When a (100) slab of SnTe$_{5}$ in P2/m (16.4 Å slab) is calculated with hybrid DFT (HSE06), the density of states within about 0.2 eV of the Fermi level is 0.566 states/eV per atom.

We ran MS1 on the (100) surface of Mg4Y3Cu2 in C2/m (7.7 Å film) (remark: doubtful) and found that its density of states within about 0.2 eV of the Fermi level is 0.894 states/eV per atom.

We ran DFT (PBEsol) on a (101) slab of ScV$_{2}$Ga$_{4}$ in I4/mmm (16.0 Å slab) and found that its density of states within about 0.2 eV of the Fermi level is 0.751 states/eV per atom.

We ran DFT (r2SCAN) on a (100) slab of La$_{3}$Ni$_{7}$Cu$_{2}$ in C2/m (12.3 Å slab) and found that its density of states within about 0.2 eV of the Fermi level is 0.638 states/eV per atom.

When a (10$\bar{1}$0) slab of Ta$_{2}$W$_{9}$Mo in P$\bar{3}$m1 (3.9 Å slab) is calculated with hybrid DFT (HSE06), the density of states within about 0.2 eV of the Fermi level is 0.552 states/eV per atom.

We ran hybrid DFT (HSE06) on the (110) surface of B19 WIr in Pmma (10.5 Å film) and found that its density of states within about 0.2 eV of the Fermi level is 0.576 states/eV per atom.

When a (10-10) film of CaZnPb (about 12 Å thick, with Hg for the outermost Zn) is calculated with DFT (PBEsol), the density of states within about 0.2 eV of the Fermi level is 0.520 states/eV per atom.

We ran HSE12s on a (11$\bar{2}$0) slab of Nb$_{4}$AlC$_{2}$As in P$\bar{6}$m2 (6.4 Å slab) and found that its density of states within about 0.2 eV of the Fermi level is 0.495 states/eV per atom.

When a (11$\bar{2}$0) slab of ZrNiGe in P6$_{3}$mc (6.1 Å slab) is calculated with DFT (PBEsol), the density of states within about 0.2 eV of the Fermi level is 1.115 states/eV per atom.

We ran DFT (r2SCAN) on the (11-20) surface of Pd3Ge4 in R-3m (7.9 Å film) and found that its density of states within about 0.2 eV of the Fermi level is 0.456 states/eV per atom.

We ran DFT (r2SCAN) on a (100) slab of Ir$_{8}$Rh in I4/mmm (16.2 Å slab) and found that its density of states within about 0.2 eV of the Fermi level is 1.150 states/eV per atom.

When a (110) slab of La$_{2}$NiSn$_{4}$ in Amm2 (4.8 Å slab) is calculated with hybrid DFT (HSE06), the density of states within about 0.2 eV of the Fermi level is 0.428 states/eV per atom.

We ran optB86b-vdW on a (010) thin film of HfIn$_{2}$ (thickness ≈ 14 Å) and found that its density of states within about 0.2 eV of the Fermi level is 0.430 states/eV per atom.

We ran DFT (PBEsol) on a (101) slab of Mg$_{2}$Pt$_{4}$Pd$_{2}$B in I4/mmm (4.6 Å slab) and found that its density of states within about 0.2 eV of the Fermi level is 0.763 states/eV per atom.

We ran DFT (r2SCAN) on a (100) thin film of Au$_{4}$Cu$_{5}$Zn (~13 Å thick, indexed on the ordered crystal's axes, outermost Au replaced by Pt) and found that its density of states within about 0.2 eV of the Fermi level is 0.311 states/eV per atom.

We ran HSE12 on a (001) slab of NbPtSi in Pnma (3.7 Å slab) and found that its density of states within about 0.2 eV of the Fermi level is 0.384 states/eV per atom.

When the (110) surface of HfPd2Cu in P4/mmm (7.1 Å film) is calculated with DFT (r2SCAN), the density of states within about 0.2 eV of the Fermi level is 0.344 states/eV per atom.

When a (110) slab of CrB-type YGe (7.9 Å slab) is calculated with HSE12s+SOC, the density of states within about 0.2 eV of the Fermi level is 0.741 states/eV per atom.

We ran SOGGA on the (100) surface of WRh3 in I4/mmm (7.6 Å film) and found that its density of states within about 0.2 eV of the Fermi level is 1.027 states/eV per atom.

We ran DFT (PBEsol) on a (110) slab of orthorhombic platinum monogermanide (7.8 Å slab) and found that its density of states within about 0.2 eV of the Fermi level is 0.419 states/eV per atom.

We ran DFT (LDA) on InSn$_{3}$Bi in P2$_{1}$/m and found that its density of states within about 0.2 eV of the Fermi level is 0.514 states/eV per atom.

When a sheet of NiTa2Se6 in C2/m (1 layer) is calculated with HSE06+D3(BJ), the density of states within about 0.2 eV of the Fermi level is 0.146 states/eV per atom.

When a (100) slab of Pd$_{2}$Au$_{2}$Bi in P4/mbm (7.2 Å slab) is calculated with hybrid DFT (HSE06), the density of states within about 0.2 eV of the Fermi level is 0.316 states/eV per atom.

When a (101) slab of BaLa$_{4}$ in I4/mmm (7.3 Å slab) is calculated with HSEsol, the density of states within about 0.2 eV of the Fermi level is 1.347 states/eV per atom.